formula & case & functional & minimum Rh(ads)-Rh(surf) bond distance [Å] & minimum adsorbate–surface C–Rh distance [Å] & maximum C–C bond distance in the adsorbate [Å] & maximum Rh-C bond length within the adsorbate [Å] & length of the C–O bond in the adsorbed state [Å] \\
\hline
Rh(EtCp)(CO)2 adsorbed on Rh(111) precovered with 10.2 H per nm² & 1.57 nm² cell & rev-vdW-DF2 & 2.64 & 1.93 & 1.53 & 2.31 & 1.18 \\